First-principles data

r2SCAN meta-GGA gives Rb2InNp3O12 (space group C2/m) a calculated band gap with SOC of 0.00 eV. r2SCAN meta-GGA gives Ta2Ru3Pd3 (space group Pmmm) a calculated band gap with SOC of 0.00 eV. r2SCAN meta-GGA gives Pu3Au4Zn2 (space group C2/m) a calculated band gap with SOC of 0.00 eV. HSE06 hybrid DFT gives LiMgPdSb (space group F-43m) a calculated band gap with SOC of 0.00 eV. r2SCAN meta-GGA predicts that Nb12RuSn3 (space group Pmmm) has a calculated band gap with SOC of 0.00 eV. HSE06 hybrid DFT predicts that PdRh2Te2 (space group Ibam) has a calculated band gap with SOC of 0.00 eV. r2SCAN meta-GGA gives Ti2Pt3Ga (space group P2/m) a calculated band gap with SOC of 0.00 eV. HSE06 hybrid DFT gives Ba2AuAs3 (space group Fmmm) a calculated band gap with SOC of 0.00 eV. HSE06 hybrid DFT predicts that Zr5As2Te4 (space group R-3m) has a calculated band gap with SOC of 0.00 eV. r2SCAN+rVV10 predicts that NiTiTe2 (space group Cmce) has a calculated band gap with SOC of 0.00 eV. r2SCAN meta-GGA gives Hf2Nb3P2 (space group C2/m) a calculated band gap with SOC of 0.00 eV. HSE06 hybrid DFT gives Cu4W3MoO16 (space group P1) a calculated band gap with SOC of 3.38 eV.